crystal	case	method	remark	average length of the bonds undergoing the stretching vibration [Å]
α-cristobalite SiO₂(101) with a single-silanol density of 4.9 nm⁻²	band of the Si-O stretch of OH bonded to Hf and Si (one mode per cell) at the reacting site after the step Hf-O-H* + ZnEt2 → Hf-O-ZnEt* + C2H6 (earlier: HfCl4 binds at O-H and loses Cl as HCl, then H2O replaces the grafted group's Cl with OH, releasing HCl (three times)), 1.6 nm² cell	DFT (PBEsol)	another conformer than in r2SCAN+rVV10; the product may have lower forms	1.680